At the r2SCAN level, V11Ni (Immm, No. 71) shows a ρ_calc of 6.615 g/cm^3, a mean NN distance of 2.509 Å, a unit-cell edge length a of 4.283 Å, a unit-cell edge length b of 5.922 Å, a cell length c of 12.25 Å and a mean Ni-site bond distance (CN = 8) of 2.577 Å. At the PBEsol level, YCdAsO (P4/nmm, No. 129) shows a ρ_calc of 6.595 g/cm^3, a mean NN distance of 2.505 Å, a unit-cell edge length a of 4.049 Å, a cell length c of 8.976 Å and a mean Cd-site bond distance (CN = 8) of 2.804 Å. At the r2SCAN level, CsCoBr3 (Pm-3m) (remark: not the ground state) shows a ρ_calc of 4.932 g/cm^3, a mean NN distance of 2.846 Å, a unit-cell edge length a of 5.257 Å and an average distance from the Co site to the atoms in its nearest-neighbour shell of 2.629 Å. According to r2SCAN, NbMoCu2Al4 (C222, No. 21) has a ρ_calc of 6.032 g/cm^3, a mean NN distance of 2.581 Å, a unit-cell edge length a of 5.192 Å, a unit-cell edge length b of 15.55 Å and a cell length c of 8.672 Å. According to HSE06, RbPbIBr2 (Cmc21, No. 36) has a ρ_calc of 4.791 g/cm^3, a mean NN distance of 3.136 Å, a unit-cell edge length a of 4.601 Å, a unit-cell edge length b of 15.48 Å, a cell length c of 11.28 Å and a mean Rb-site bond distance (CN = 8) of 3.683 Å. At the r2SCAN level, HfZrMo2N4 (R3m) shows a ρ_calc of 9.764 g/cm^3, a mean NN distance of 2.186 Å, a unit-cell edge length a of 3.187 Å, a cell length c of 30.03 Å and a mean Mo-site bond distance (CN = 6) of 2.206 Å. At the PBEsol level, Mg2CuFeO3Se (P4/nmm, No. 129) shows a ρ_calc of 4.902 g/cm^3, a mean NN distance of 2.063 Å, a unit-cell edge length a of 3.690 Å, a cell length c of 14.68 Å and an average distance from the Mg site to the atoms in its nearest-neighbour shell of 2.114 Å. According to PBEsol, NiS2O7 (P-1, No. 2) has a ρ_calc of 3.025 g/cm^3, a mean NN distance of 1.527 Å, a unit-cell edge length a of 4.820 Å, a unit-cell edge length b of 6.799 Å, a cell length c of 8.140 Å and a mean Ni-site bond distance (CN = 6) of 2.019 Å. According to PBEsol, RuCu3Al (I4mm, No. 107) has a ρ_calc of 8.642 g/cm^3, a mean NN distance of 2.483 Å, a unit-cell edge length a of 2.928 Å, a cell length c of 14.28 Å and a mean Ru-site bond distance (CN = 14) of 2.706 Å. At the r2SCAN level, TaCoIr (Pmm2) shows a ρ_calc of 17.08 g/cm^3, a mean NN distance of 2.626 Å, a unit-cell edge length a of 3.738 Å, a unit-cell edge length b of 3.824 Å and a cell length c of 11.76 Å. According to r2SCAN, SiAs (Pnnm) (at 8 GPa) has a ρ_calc of 4.677 g/cm^3, a mean NN distance of 2.375 Å and a mean As-site bond distance (CN = 3) of 2.392 Å. Experimentally, SiAs (C2/m) at ambient pressure has a density of 3.76 g/cm³. According to PBEsol, GdY3Ti4O12 (Pm, No. 6) (remark: not the ground state) has a ρ_calc of 5.929 g/cm^3, a mean NN distance of 2.056 Å, a unit-cell edge length a of 5.283 Å, a unit-cell edge length b of 7.595 Å, a cell length c of 5.636 Å and an angle β between the conventional lattice vectors a and c of 90.02 degrees. According to HSE06+D3, C7H5ClO2 (P21, No. 4) has a ρ_calc of 1.611 g/cm^3, a mean NN distance of 1.173 Å, a unit-cell edge length a of 3.904 Å, a unit-cell edge length b of 6.072 Å, a cell length c of 13.62 Å and an angle β between the conventional lattice vectors a and c of 88.81 degrees. According to r2SCAN, TaMo (Fd-3m) has a ρ_calc of 13.80 g/cm^3, a mean NN distance of 2.786 Å, a unit-cell edge length a of 6.435 Å and a mean Ta-site bond distance (CN = 8) of 2.786 Å. At the r2SCAN level, Ca2BiI (P4/mmm, No. 123) (P2/m chemical order, 67% hetero-pairs) shows a ρ_calc of 5.019 g/cm^3 and a mean NN distance of 3.180 Å. At the r2SCAN level, Cd4Mg3S6Se (R3m, No. 160) shows a ρ_calc of 3.811 g/cm^3, a mean NN distance of 2.500 Å, a unit-cell edge length a of 4.119 Å, a cell length c of 70.62 Å and a mean Mg-site bond distance (CN = 4) of 2.499 Å. According to PBEsol, Fe2AuNi4 (Imm2, No. 44) has a ρ_calc of 11.05 g/cm^3, a mean NN distance of 2.432 Å, a unit-cell edge length a of 2.574 Å, a unit-cell edge length b of 3.522 Å, a cell length c of 18.02 Å and a mean Au-site bond distance (CN = 12) of 2.643 Å. According to r2SCAN, Sc2InP (R-3m, No. 166) has a ρ_calc of 4.449 g/cm^3, a mean NN distance of 2.721 Å, a unit-cell edge length a of 3.656 Å, a cell length c of 22.80 Å and a mean P-site bond distance (CN = 6) of 2.587 Å. According to r2SCAN, Ta8Nb2CrMo (I4/mmm) has a ρ_calc of 14.25 g/cm^3, a mean NN distance of 2.788 Å, a unit-cell edge length a of 4.588 Å, a cell length c of 19.73 Å and a mean Cr-site bond distance (CN = 8) of 2.753 Å. At the PBEsol level, Mn2FeSi (P4/mmm, No. 123) shows a ρ_calc of 7.257 g/cm^3, a mean NN distance of 2.492 Å, a unit-cell edge length a of 3.573 Å, a cell length c of 3.474 Å and a mean Si-site bond distance (CN = 12) of 2.503 Å. According to r2SCAN, Fe3Ga (Pm-3n) has a ρ_calc of 8.045 g/cm^3, a mean NN distance of 2.373 Å, a unit-cell edge length a of 4.610 Å and a mean Ga-site bond distance (CN = 12) of 2.577 Å. According to r2SCAN, Y4SbTe3 (Cmmm) has a ρ_calc of 6.046 g/cm^3, a mean NN distance of 3.056 Å, a unit-cell edge length a of 8.747 Å, a unit-cell edge length b of 12.37 Å, a cell length c of 4.369 Å and a mean Sb-site bond distance (CN = 6) of 3.024 Å. According to r2SCAN, VMo5N3 (P3m1, No. 156) has a ρ_calc of 9.017 g/cm^3, a mean NN distance of 2.112 Å, a unit-cell edge length a of 2.870 Å, a cell length c of 14.78 Å and a mean V-site bond distance (CN = 3) of 2.014 Å. According to r2SCAN, ZrPdSi (P63mc, No. 186) has a ρ_calc of 7.310 g/cm^3, a mean NN distance of 2.587 Å, a unit-cell edge length a of 4.222 Å, a cell length c of 6.642 Å and a minimum Pd–neighbor distance d_min of 2.516 Å.